Simulation summary

Q: What does r2SCAN give for the neutral N vacancy in Hf$_3$LiN$_4$ (I4/mmm)?
A: The change of the net moment by a vacancy is 0.00 μB.

Q: What does r2SCAN give for the neutral Y vacancy in GaCo$_5$Y$_5$ (Cmcm)?
A: The change of the net moment by a vacancy is 0.01 μB.

Q: What does r2SCAN give for the neutral O vacancy in double perovskite RuNiLa$_2$O$_6$?
A: The change of the net moment by a vacancy is 0.00 μB.

Q: What does r2SCAN+rVV10 give for the neutral Cd vacancy in CdMgSi$_2$As$_4$ (I$\bar{4}$) (remark: unsure)?
A: The change of the net moment by a vacancy is 0.00 μB.

Task: estimate the r2SCAN result for the neutral Se vacancy in RhAsSe (P2$_1$3).
Answer: change of the net moment by a vacancy 0.00 μB

Q: What does r2SCAN give for the neutral Mg vacancy in MoMgN$_2$ (P6$_3$/mmc)?
A: The change of the net moment by a vacancy is 0.00 μB.

Task: estimate the r2SCAN result for the neutral Zn vacancy in ZnPtGe (F$\bar{4}$3m).
Answer: change of the net moment by a vacancy 0.00 μB

Q: What does r2SCAN+rVV10 give for the neutral In vacancy in InSbSe (Pbam)?
A: The change of the net moment by a vacancy is 0.00 μB.

Task: estimate the r2SCAN+rVV10 result for the neutral Te vacancy in GaCdSbTe (R3m).
Answer: change of the net moment by a vacancy 0.00 μB

Task: estimate the r2SCAN+rVV10 result for the neutral Pb vacancy in Pb$_2$SeS (R$\bar{3}$m).
Answer: change of the net moment by a vacancy 0.00 μB

Task: estimate the r2SCAN result for the neutral Al vacancy in Al$_3$BC$_3$ (P6$_3$cm).
Answer: change of the net moment by a vacancy 1 μB

Task: estimate the r2SCAN+rVV10 result for a neutral Ga vacancy in AgMgGaSe3 (I-42d).
Answer: change of the net moment by a vacancy 1 μB

Q: What does r2SCAN give for a neutral Mg vacancy in MgZnS2 (P-4m2)?
A: The change of the net moment by a vacancy is 0.00 μB.

Q: What does r2SCAN give for the neutral Ba vacancy in Al$_6$PtBa (Imm2)?
A: The change of the net moment by a vacancy is 0.00 μB.

Q: What does r2SCAN give for the neutral O vacancy in Zr$_3$Ba$_4$O$_{10}$ (I4/mmm)?
A: The change of the net moment by a vacancy is 0.00 μB.

Q: What does r2SCAN+rVV10 give for the neutral N vacancy in MnLa$_3$N$_5$ (I4/mcm)?
A: The change of the net moment by a vacancy is 2.99 μB.